Calculated properties

Calculations on CH$_{3}$CH(CH$_{3}$)OH on the (0001) face of ruthenium precovered by 1,3-cyclohexadiene at 1.9 per nm² (1.59 nm² cell, chd: 1,3-cyclohexadiene) with RPBE//rev-vdW-DF2 (remark: the same calculation in rev-vdW-DF2 missed its lab check on clean surfaces) yield an energy of adsorption (negative = exothermic) of 0.29 eV.